| crystal | symmetry | system | theory | result |
|---|---|---|---|---|
| MnP-type NiSi | Pnma | -1% uniaxial strain along [001] | PBE | DOS within ~0.2 eV of E_F 0.276 states/eV per atom; strain energy 0.513 meV atom⁻¹; tension-positive uniaxial stress -1.413 GPa |
| F1 Mn1 N1 | Pmn2₁, No. 31 | - | PBEsol | atomic volume 10.5 A^3/atom |